Simulation summary

Ca2C (P42/mnm, no. 136) / r2SCAN+rVV10 / cell volume per atom: 23.7 Å^3/atom
Sc4CS3 (I4/mmm, no. 139) / r2SCAN meta-GGA / E_form: -1.79 eV per atom
MgZn2BeTe4 (I-4, no. 82) / r2SCAN meta-GGA / magnetic moment: 0.00 Bohr magnetons per atom
MnRhO4 (I41md) / r2SCAN meta-GGA / energy relative to competing phases: 22 meV/atom
CrNi2Ga2 (Cmcm, no. 63) / r2SCAN meta-GGA / cell volume per atom: 12.3 Å^3/atom
Mo2AlC MAX phase (P63/mmc, no. 194) / r2SCAN meta-GGA / magnetic moment: 0.00 Bohr magnetons per atom
PtGaSi2 (R-3m, no. 166) / r2SCAN meta-GGA / density: 7.48 g cm⁻³ / energy relative to competing phases: 44 meV/atom / cohesive energy per atom: 4.85 eV per atom / Fermi-level density of states: 0.24 per eV per atom
Ti3Si (P42/n, no. 86) / r2SCAN meta-GGA / calculated electronic band gap: 0.00 eV
orthorhombic LuMnO3 / r2SCAN meta-GGA / E_form: -2.99 eV per atom
BeAlAsTe (P3m1, no. 156) / AFQMC on cohesion (against r2SCAN+rVV10) / cohesive energy correction ΔE_coh from AFQMC: -0.14 eV per atom
Mn4B6PoO12 (I-43m) / r2SCAN+U / calculated smallest direct gap: 4.06 eV
V2Fe2C (P4/nmm, no. 129) / r2SCAN meta-GGA / incompressibility: 183 GPa